Within r2SCAN, CaWB₃ (101̄) (No. 11) (B termination above Ca) is found to have an E_vac − EF of 3.25 eV.
Within r2SCAN, C14 YMg₂ (101̄0) (No. 194) (Y₂Mg termination above 2 Mg) is found to have an E_vac − EF of 3.38 eV.
Within r2SCAN, CsCl-type LuCd (100) (Lu termination above Cd) is found to have an E_vac − EF of 3.21 eV.
MgZr₃PdPt₂Al₂ (131) (No. 38) (PdAl termination above Zr) was studied in r2SCAN, where its E_vac − EF equals 4.25 eV.
Within r2SCAN, Zr₈Co₂N (100) (No. 12) (Zr termination above N) is found to have an E_vac − EF of 3.31 eV.
Within r2SCAN, the (10-10) surface of K2Hg7 (P-3m1) (ending in half a plane of Hg over 2 Hg) is found to have an E_vac − EF of 3.44 eV.
Within r2SCAN, UCuGa (0001) (No. 194) (CuGa termination above U) is found to have an E_vac − EF of 4.55 eV.
Within r2SCAN, La₃YAl₈ (0001) (No. 156) (La termination above 3 Al) is found to have an E_vac − EF of 1.75 eV.